DFT results

[r2SCAN] monoclinic Ba₂Y₂O₅ (C2/m), C interstitial defect: change in total cell magnetisation on addition of one carbon atom = 2 Bohr magnetons
[r²SCAN+rVV10] tetragonal Tl₂SnSe₅ (I4/mcm), (110) surface: IP = 4.37 eV
[HSE06] monoclinic Na₃ErV₂O₈ (P2₁/c) (remark: 4f levels left out): computed min. direct gap = 5.31 eV, computed band gap in the presence of spin-orbit coupling = 5.26 eV
[r2SCAN] ZnTi4N3 (P63/mmc), neutral N vacancy, N-rich: formation energy = 3.17 eV